Calculated properties

DFT (r2SCAN) run on B2NP [R3m, no. 160], (11-20) facet, 10.1 Å film finished: ionization energy = 4.90 eV
DFT (LDA) run on ThTe2I2 [C2/m, no. 12], 2D sheet, 1 layer finished: ionization energy = 5.68 eV
PBE+D3(BJ) run on Ga2NAs [P3m1, no. 156], (11-20) facet, 5.4 Å film finished: ionization energy = 5.07 eV
DFT (PBEsol) run on BeSnP2 [I-42d], (110) surface, 5.7 Å film finished: ionization energy = 5.32 eV
HSE06@PBE run on Al3P2As [Imm2, no. 44], (010) facet, 5.9 Å film finished: ionization energy = 5.79 eV
r2SCAN+D3(BJ)-ATM run on calcium cadmium bromide CaCdBr4 [P2/m, no. 10], 2D sheet, 1 layer finished: ionization energy = 7.76 eV
hybrid DFT (HSE06) run on cadmium mercury selenide CdHgSe2 [P3m1, no. 156], (11-20) facet, 4.4 Å film finished: ionization energy = 6.26 eV
DFT (PBE) run on zinc-blende cadmium selenide, (110) facet, 8.6 Å film finished: ionization energy = 5.76 eV; vs experiment: CdSe (phase not stated): ionisation energy = 6.62 eV (single crystal, (110) face, 1x1 surface)